Calculated properties

Calculations on MoN(CO) adsorbed on the Mo (110) facet with rev-vdW-DF2 (remark: this method missed its lab check) yield a formation energy referenced to solid Mo and gas-phase CH$_4$, H$_2$O, NH$_3$ and H$_2$ of 0.31 eV. With r2SCAN+rVV10//rev-vdW-DF2, we obtain for cyclic C(CH$_3$)CH$_2$CH$_2$CH$_2$CH$_2$ adsorbed on the Rh(211) surface (remark: the same calculation in rev-vdW-DF2 missed its lab check; the slab's lower magnetic state isn't used) an energy of formation from CH$_4$(g) and H$_2$(g) of 3.74 eV. With r2SCAN+rVV10//rev-vdW-DF2, we obtain for cyclo[CH(SiI$_2$)CHCHCHCH]* on Si-terminated IrSi(011) (lattice axes b < a < c) (remark: the same calculation in rev-vdW-DF2 missed its lab check; some starts fell apart, so it may be short-lived) a ΔE$_f$ [HI(g)/SiH$_4$(g)/CH$_4$(g)/H$_2$(g) reference] of 1.40 eV. Calculations on N on O's site in amorphous InGaZnO4 (cooled at 270 K/ps) (at an O site originally bonded to Ga at 1.83 Å, Zn at 2.02 Å, In at 2.14 Å, In at 2.21 Å, Fermi level at the conduction band minimum, against ½N2 and ½O2) with HSE06 (relaxed in HSE06) (remark: a learned potential made the glass; not checked against measurements, and a related check on crystals missed; one site in one model) yield a formation energy of the defect in the +1 charge state of 6.28 eV, a formation energy of the defect in the 0 charge state of 5.05 eV and a formation energy of the defect in the -1 charge state of 3.79 eV. Calculations on missing O atom near the interface of amorphous ZrO$_2$ with amorphous SiO$_2$ (z = 0.3 Å into a-ZrO$_2$ (z = 0 at interface 1), bonding neighbors: 1 Si, 1 Zr, E$_F$ = 0 at the a-ZrO$_2$ VBM, O$_2$ molecules as chemical potential reference) with r²SCAN (remark: one site in one model; a lower structure may be missing; not checked against measurements) yield a formation energy, charge state +2 of 0.56 eV. Calculations on N$_2$ as a molecular interstitial in an amorphous oxide with cation composition In:Zn = 1:3 (site next to a void, relaxing at q = 0 to an N$_2$ molecule with no N–metal bonds, Fermi level at the CBM, referenced to gas-phase N$_2$) with r²SCAN (remark: a learned potential made the glass; not checked against measurements; without dispersion; one site in one model) yield a formation energy of the defect in the 0 charge state of 1.28 eV. Calculations on an O vacancy near the SiO$_2$/4H-SiC(11$\bar{2}$0) interface (4.7 Å into the amorphous SiO2 from interface 2, at a site bonded to 2 Si, Fermi level at the VBM of 4H-SiC, against O2 molecules) with r²SCAN (remark: one site in one model; not checked against measurements) yield a formation energy, charge state +1 of 5.75 eV and a formation energy, charge state 0 of 5.44 eV. With r2SCAN+rVV10//rev-vdW-DF2, we obtain for Zn(C$_2$H$_5$) adsorbed on the Ru (0001) facet (remark: the same calculation in rev-vdW-DF2 missed its lab check) a formation energy E$_f$ with respect to solid zinc and gaseous CH$_4$ and H$_2$ of 0.78 eV. Calculations on CHNH adsorbed on Si-terminated Mo5Si3(110) with rev-vdW-DF2 (remark: this method missed its lab check) yield a ΔE$_f$ (vs. CH$_4$(g), NH$_3$(g), H$_2$(g)) of 0.86 eV. Calculations on Al(CH$_3$)$_2$ adsorbed on the Co (0001) facet with optB88-vdW//rev-vdW-DF2 (remark: the same calculation in rev-vdW-DF2 missed its lab check) yield a formation energy E$_f$ with respect to solid aluminum and gaseous CH$_4$ and H$_2$ of -0.05 eV. Calculations on interstitial O in amorphous In-Ga-Zn oxide (In:Ga:Zn = 2:1:3) (at a site where it rests at charge 0 as a peroxide ion, with O bonded to Zn at 2.14 Å, In at 2.27 Å, In at 2.34 Å, and O bonded to Zn at 2.06 Å, Zn at 2.07 Å, Ga at 2.23 Å, Fermi level at the conduction band minimum, against ½O2) with r²SCAN (remark: a learned potential made the glass; not checked against measurements, and a related check on crystals missed; one site in one model; includes a lasting rearrangement of the glass) yield a formation energy of the defect in the -2 charge state of -0.11 eV. With optB88-vdW//rev-vdW-DF2, we obtain for SiH$_3$* on tetragonal MoSi$_2$(110) (Mo/Si termination) (remark: the same calculation in rev-vdW-DF2 missed its lab check) an energy of formation from SiH$_4$(g) and H$_2$(g) of -0.93 eV.